Simulation summary

1. gas-phase reaction Li(NMe2) → LiH + MeN=CH2: ωB97M-V//PBE0-D3(BJ) (remark: not checked against measurements) molar enthalpy of reaction, Δ_rH_m, at 298 K 140.5 kJ/mol, reaction Gibbs energy, Δ_rG, at T = 298 K and p = 1 bar 99 kJ/mol, reaction Gibbs energy, Δ_rG, at T = 500 K and p = 1 bar 71 kJ/mol, reaction Gibbs energy, Δ_rG, at T = 700 K and p = 1 bar 42 kJ/mol
2. vapor-phase ligand metathesis of SiHCl3 with TiCl4 giving SiCl4 and TiHCl3: PBE0-D3(BJ)//ωB97X-D3(BJ) (remark: not checked against measurements) H(products) − H(reactants) at 298 K 87.5 kJ/mol
3. gas-phase reaction RhCl(PF3)2 → RhCl(PF3) + PF3: optB88-vdW//PBE0-D3(BJ) (remark: not checked against measurements; spin-orbit coupling is treated only roughly; a ground state's spin is unsure) 298 K enthalpy of reaction 227.9 kJ/mol
4. gas-phase reaction Al(CH2CHCH2)I2 → Al(CH2CHCH2)I + I: optB88-vdW//PBE0-D3(BJ) (remark: not checked against measurements) 298 K enthalpy of reaction 300.5 kJ/mol
5. the gas-phase reaction SiH2Br2 → SiHBr2 + H: rev-vdW-DF2//PBE0-D3(BJ) (remark: not checked against measurements) 298 K enthalpy of reaction 359.0 kJ/mol
6. gas-phase reaction CoCp(CO)2 + Si(NH2)4 → Co(NHSi(NH2)3)(CO)2 + CpH, second reactant: a molecular model of an amino group; surface modeled: silicon nitride: r²SCAN-D4//ωB97X-D3(BJ) (remark: not checked against measurements; the new group bends back onto the metal, which a surface may not allow; a ground state's spin is unsure) H(products) − H(reactants) at 298 K 140.5 kJ/mol
7. gas-phase reaction cyclo[C(CH3)CH2CH2CHCHCH] → cyclo[C(CH3)CH2CHCHCHCH] + H: ωB97M(2)//PBE0-D3(BJ) 298 K enthalpy of reaction 316.1 kJ/mol
8. gas-phase reaction SiCl(CH3)3 + Si(OH)(CH3)(OSiH3)2 → Si(CH3)(OSiH3)2(OSi(CH3)3) + HCl, second reactant: a molecular model of a silanol beside a methyl; surface modeled: a low-k organosilicate: PW6B95-D3(BJ)//ωB97X-D3(BJ) (remark: not checked against measurements) H(products) − H(reactants) at 298 K -23.1 kJ/mol
9. gas-phase conversion of TiI4 to TiClI3 via protonolysis by HCl with release of HI: PBE0-D3(BJ)//ωB97X-D3(BJ) (remark: the same calculation in ωB97M-V missed its lab check on transition metals' reaction enthalpies) H(products) − H(reactants) at 298 K -6.7 kJ/mol
10. gas-phase reaction La(NEtMe)3 + H2O → La(NEtMe)2(OH) + HNEtMe: r²SCAN-D4//PBE0-D3(BJ) (remark: not checked against measurements) molar enthalpy of reaction, Δ_rH_m, at 298 K -72.5 kJ/mol
11. gas-phase abstraction TiCpCl3 + SiH3 → TiCpCl2 + SiH3Cl: PW6B95-D3(BJ)//ωB97X-D3(BJ) (remark: the same calculation in ωB97M-V missed its lab check on transition metals' reaction enthalpies) H(products) − H(reactants) at 298 K -113.9 kJ/mol
12. the gas-phase reaction WOF4 → WOF3 + F: ωB97M-V//PBE0-D3(BJ) 298 K enthalpy of reaction 528.2 kJ/mol
13. gas-phase reaction HfI4 + SiH3OH → Hf(OSiH3)I3 + HI, second reactant: a molecular model of a lone silanol, in its smallest model; surface modeled: silica: CCSD(T)//ωB97X-D3(BJ) (remark: not checked against measurements) H(products) − H(reactants) at 298 K -30.8 kJ/mol
14. gas-phase reaction CH3CHO → CH3CO + H: PBE0-D3(BJ) (remark: not checked against measurements) 298 K enthalpy of reaction 360.5 kJ/mol, Δ_rS(298 K, 1 bar) 120 J/(mol K)
15. gas-phase reaction Y(OEt)3 → YH(OEt)2 + MeCHO: ωB97M-V//PBE0-D3(BJ) (remark: not checked against measurements) molar enthalpy of reaction, Δ_rH_m, at 298 K 237.8 kJ/mol, reaction Gibbs energy, Δ_rG, at T = 298 K and p = 1 bar 188 kJ/mol, reaction Gibbs energy, Δ_rG, at T = 500 K and p = 1 bar 151 kJ/mol, reaction Gibbs energy, Δ_rG, at T = 700 K and p = 1 bar 113 kJ/mol
16. vapor-phase ligand metathesis of Zn(CH3)2 with AlCl3 giving Zn(CH3)Cl and Al(CH3)Cl2: PW6B95-D3(BJ)//ωB97X-D3(BJ) (remark: not checked against measurements) H(products) − H(reactants) at 298 K -21.1 kJ/mol